{"compound": "tetragonal Y5Te", "space_group": "P4/mmm, No. 123", "method": "PET-OMat-S (machine-learned potential)", "lowest optical phonon frequency at Γ (imaginary shown as negative) [cm⁻¹]": 48.64}
{"compound": "monoclinic CoTa5(100) slab", "space_group": "C2/m, No. 12", "system": "t_film = 14.4 Å", "method": "HSE12s", "computed bandgap energy [eV]": 0.00}
{"compound": "orthorhombic TlLi2Cl3(010) slab", "space_group": "Immm, No. 71", "system": "t_film = 12.8 Å", "method": "HSE06 hybrid DFT", "conduction band minimum below the vacuum level [eV]": 2.59}
{"compound": "triclinic SbGaTe3", "space_group": "P-1, No. 2", "system": "neutral antimony antisite on the tellurium site (site 2 of 3), 30-atom supercell, referenced to the pure elements", "method": "r2SCAN+D3(BJ)", "defect formation energy [eV]": 0.88}
{"compound": "orthorhombic IrCo5Ti6", "space_group": "Immm, No. 71", "method": "DFT (PBEsol)", "net magnetization [μB per atom]": 0.40}
{"compound": "Ga4Se3S", "space_group": "Pmc21", "method": "r2SCAN+D3(BJ)", "atomic volume [Å³/atom]": 23.9}
{"compound": "tetragonal Al4Ni2PtRu(110) slab", "space_group": "P4mm, No. 99", "system": "t_film = 8.5 Å", "method": "DFT (PBEsol)", "workfunction [eV]": 4.88}
{"compound": "Ta3W2Mo", "system": "(100) film, about 8 Å thick (on the ordered crystal's own axes), with Co for the outermost W", "method": "DFT (PBEsol)", "workfunction [eV]": 4.10}